* clean Ru(0001), reaction Ru(EtCp)2 → C14H17Ru* + H* (by C-H scission; Ru(EtCp)2 = bis(ethylcyclopentadienyl)ruthenium) at a full inhibitor layer of C6H6 (bound by C6H6 → C6H6*; 2.5 per nm²), 1.57 nm² of surface per supercell: r²SCAN+rVV10 (remark: includes a rearrangement of the surface; the inhibitors move aside, over an unknown barrier) Bader partial charge on the reacting Ru atom in the transition-state structure 0.07 e, Bader partial charge on the reacting C atom in the transition-state structure -0.25 e, Bader partial charge on the reacting H atom in the transition-state structure 0.00 e
* bare monoclinic HfO2(-111), reaction AlMe3 → AlMe2* + Me* (dissociative adsorption), simulation box cross-sectional area: 1.31 nm2: HSE06-D3(BJ)//r²SCAN+rVV10 (remark: not checked against measurements) pre-reaction adsorption energy (negative = energetically favorable) -2.49 eV, energy of reaction from isolated reactants to product -2.32 eV
* a-HfO2/a-In3GaZn2O8 stack, Ga atom (bonded to 5 O at 1.88 to 1.96 Å; 3.5 Å into the amorphous In3GaZn2O8 from the interface) in a stack: hybrid DFT (HSE06) (remark: one small model of the interface) q_IAO(Ga) in the ground state 1.05 e
* the gas-phase dissociative ionization e⁻ + MoMeCl3 → MoMeCl2 + Cl⁺ + 2 e⁻: r²SCAN-D4//ωB97X-D3(BJ) (remark: not checked against measurements) thermodynamic threshold (T = 0 K) 16.99 eV
* amorphous GaZnO_x (Ga/Zn = 1/2), Ga atom (bonded to 4 O; 2.88 Å from the defect) at interstitial H (charge -1; as a hydroxyl; nearest metals Zn at 2.3 Å, Zn at 2.4 Å, Ga at 2.6 Å, Ga at 2.6 Å and Ga at 2.9 Å): LAK on r²SCAN geometries (remark: such values missed their lab check; a learned potential made the glass; metals trap two of the electrons, and in HSE06 such forms are almost never as stable as charge +1) ⁷¹Ga C_Q -24.5 MHz
* bcc W(110) with one surface W vacancy per cell, slab cell with in-plane area A = 114 Å^2: PBEsol + SOC + Boltzmann transport (remark: the same calculation in r2SCAN missed its lab check) 1 − p, with p the Fuchs specularity parameter (0 for specular reflection) 0.457, ⟨Δρ·d⟩ per surface, average over current directions, thick film 7.20 μΩ cm nm, thickness-normalized surface resistivity contribution, Δρ·t per surface, thick film, [001] current direction 7.81 μΩ cm nm, thickness-normalized surface resistivity contribution, Δρ·t per surface, thick film, [1-10] current direction 6.60 μΩ cm nm, non-specular (diffuse) scattering cross section per defect 44.3 Å², increase in ρt over the clean surface, normalized to 1 defect per nm² 6.98 μΩ cm nm
* LaOs4As12 [No. 204], at the r2SCAN equilibrium geometry: hybrid DFT (HSE06) specific Sharvin conductance, (001) plane 0.217 ×10¹⁵ S/m², specific Sharvin conductance, (110) plane 0.220 ×10¹⁵ S/m², specific Sharvin conductance, (111) plane 0.232 ×10¹⁵ S/m²
* ZnInGaO4 [No. 160], substitutional Mg on the In site, orientationally averaged, ordered configuration, 1×10²⁰ cm⁻³ defects in the +1 charge state, without scattering by free carriers: r²SCAN + T-matrix and Boltzmann transport (remark: this method missed its lab check on dopants that give free carriers; the real, disordered material conducts heat much less well) phonon thermal conductivity at 300 K with the defect's mass mismatch but unchanged force constants 23.1 W/m-K
* a-Ta2O5 slab with 4.7 surface OH per nm², full inhibitor layer of pyridine (bound by pyridine → pyridine*), supercell area 1.27 nm², surface density 1.6 molecules per nm²: HSE06-D3(BJ)//r²SCAN+rVV10 (remark: r2SCAN+rVV10 missed its lab check on layers' densities and losses; one more molecule would fit; one patch of a glass that a learned potential made; the slab has a lower form) average reaction energy per molecule -1.43 eV, adsorption reaction energy of the weakest-bound molecule in the layer (negative = exothermic) -1.31 eV
* a rearranged form of fluorinated wurtzite ZnO(10-10), with F, after adsorbing 1.5 HF per nm², 1.34 nm² cell: r²SCAN+rVV10 (remark: a rebuilt layer, which a real surface needn't reach; from a provisional projection) pre-modification mean ICOHP of the back bonds to Zn that survive, at surface O that becomes bonded to 1 added H -2.41 eV, mean ICOHP of the intact O–Zn back bonds after modification, for surface O bonded to 1 added H -1.68 eV
* amorphous Al2O3 surface with OH at an areal density of 7.2 nm⁻², Si atom (bonded to C and 3 Cl, and to O of the surface) of intact adsorbed SiMeCl3, adsorbed at an areal density of 0.90/nm²: HSE06 ΔSCF on r²SCAN+rVV10 geometries (remark: not checked against measurements; one small patch, and a learned potential made the glass; the surface is metastable, as it has a lower form; at best metastable, as a reacted form is lower; a bond of the surface opens) core-level Si 2p3/2 binding-energy shift (relative to Si bonded to C and 3 Cl in gaseous SiMeCl3) -1.32 eV
* a-InGaZnO (In:Ga:Zn = 1:3:6), O atom (bonded to 2 Ga and 1 Zn; 3.32 Å from the defect) at an O vacancy (charge 0; the missing O was bonded to 1 In and 2 Zn; nearest metals Zn at 1.6 Å, Zn at 1.7 Å, In at 1.9 Å, Zn at 3.0 Å and Zn at 3.0 Å): HSE06 on r²SCAN geometries (remark: such values missed their lab check; a learned potential made the glass) ¹⁷O C_Q 5.42 MHz
* a-SiO2 slab with 4.1 surface OH per nm², tetrakis(ethylmethylamido)hafnium adsorbed on a full inhibitor layer of acetic acid (bound by AcOH + OH* → C2H3O2* + H2O; 3.4 per nm²), 1.45 nm² of surface per supercell: r²SCAN+rVV10 (remark: not checked against measurements; one patch of a glass that a learned potential made; the slab has a lower form) energy of molecular adsorption, with negative values meaning bound -1.02 eV
* La interstitial in amorphous SiBCN with an H content of 8%, total cell charge +3, mean over cells of the lowest-energy site: DFT (r2SCAN) (remark: this method missed its lab check; the glass is a bond-switching model; the guest binds to a flaw of the glass in some cells) shortest La–X distance (X = any atom) 2.39 Å
* initially bare Ag(111), after adsorbing 6.9 I per nm², 0.86 nm² cell: r²SCAN+rVV10 (remark: a rebuilt layer, which a real surface needn't reach; from a provisional projection) average ICOHP of the intact Ag–Ag back bonds before surface modification, for a lifted surface Ag that binds 3 added I -0.67 eV, mean ICOHP of unbroken backbonds to Ag after surface modification (lifted surface Ag bound to 3 of the added I atoms) -0.55 eV
* H atom transfer from adsorbed HCN to the Al-terminated θ-CuAl2(001) surface, leaving CN*: rev-vdW-DF2 (remark: not checked against measurements; the surface itself rearranges) reaction energy for separately adsorbed reactants and products 0.53 eV